Computed values

[PET-OMat-S (machine-learned potential)] Fe6PtNi in P4/mmm, +1% biaxial strain in the (001) plane (remark: doubtful: it relaxed to a cell whose proportions differ from the given one's by over 8%): E(ε) − E(0) = 0.347 meV atom⁻¹, mean in-plane stress σ_∥ (positive = tensile) = 0.373 GPa